Crystal, Symmetry, Theory, E_f [eV/atom]
Mg2In2Te5, P-3m1, r²SCANh, -0.74